At the level of a mean-field microkinetic model on RPBE//rev-vdW-DF2 (worse than guessing on published processes), thermal ALD of Mo on Mo(321) from MoO2(acac)2, then O3, then H2 (doses: 10 Pa for 2 s then 100 Pa for 10 s then 100 Pa for 10 s, with 5 s purges, acac: acetylacetonate) (remark: this model missed its lab check; every site acts as a step edge in the model; the precursor already loosens a ligand as it lands; the model has no sink for the precursor's carbon, so any that stays limits growth; saturation is unsure, as dense layers rebuild the surface; no growth of Mo, with solid Mo4O11 favoured; that may be false, as this functional puts deposition too far uphill) shows a net Mo growth per cycle at 100 °C of 0.00 atoms/nm², a net Mo growth per cycle at 200 °C of 0.00 atoms/nm², a net Mo growth per cycle at 300 °C of 0.00 atoms/nm² and a net Mo growth per cycle at 400 °C of -0.013 atoms/nm².
At the level of a mean-field microkinetic model on r2SCAN+rVV10//rev-vdW-DF2 (worse than guessing on published processes), thermally activated (plasma-free) ALD of Mo5Si3 on Mo5Si3(110) with Si termination, exposures in the order MoCl4, SiCl4, H2 (doses: 10 Pa for 2 s then 100 Pa for 10 s then 100 Pa for 10 s, with 5 s purges) (remark: this model missed its lab check; some by-products' volatility is assumed; no growth of Mo5Si3, with solid MoCl2 favoured; that may be false, as this functional puts deposition too far uphill) shows a net Mo growth per cycle at 100 °C of 0.00 atoms/nm² and a net Si growth per cycle at 100 °C of 0.00 atoms/nm².
According to a mean-field microkinetic model on r2SCAN+rVV10//rev-vdW-DF2 (worse than guessing on published processes), MoSi2 thermal ALD with an ABC sequence of MoI4, Si2Cl6 and H2 on Si-terminated hexagonal MoSi2(10-11) (doses: 10 Pa for 2 s then 100 Pa for 10 s then 100 Pa for 10 s, with 5 s purges) (remark: this model missed its lab check; growth from the precursor alone may be false; saturation is unsure, as dense layers rebuild the surface; no growth of MoSi2; that may be false, as this functional puts deposition too far uphill) has a net Mo growth per cycle at 100 °C of 0.00 atoms/nm² and a net Si growth per cycle at 100 °C of 0.00 atoms/nm².
According to a mean-field microkinetic model on optB88-vdW//rev-vdW-DF2 (worse than guessing on published processes), a thermal ALD process for Mo2N with a Mo(C6H6)2 dose, then a (CH3)3CNH2 dose, on Mo/N-terminated β-Mo2N(001) (doses: 10 Pa for 2 s then 100 Pa for 10 s, with 5 s purges) (remark: this model missed its lab check; the model lacks some of a nitride's states, so a lack of growth may be false; the model has no sink for the precursor's carbon, so any that stays limits growth; no growth of Mo2N, with solid C favoured; that may be false, as this functional puts deposition too far uphill) has a net Mo growth per cycle at 300 °C of 0.00 atoms/nm², a net N growth per cycle at 300 °C of 0.00 atoms/nm², a net Mo growth per cycle at 400 °C of 0.00 atoms/nm² and a net N growth per cycle at 400 °C of 0.00 atoms/nm².
According to a mean-field microkinetic model on optB88-vdW//rev-vdW-DF2 (worse than guessing on published processes), MoOCl4/SiH2Cl2 thermal ALD of Mo3Si (MoOCl4 dosed first) on Si-terminated Mo3Si(110) (doses: 10 Pa for 2 s then 100 Pa for 10 s, with 5 s purges) (remark: this model missed its lab check; some by-products' volatility is assumed; saturation is unsure, as dense layers rebuild the surface; self-limited growth, off the film's composition; the amount may depend on the film's assumed reach; not yet steady) has a net Mo growth per cycle at 400 °C of 1.7 atoms/nm² and a net Si growth per cycle at 400 °C of 3.4 atoms/nm².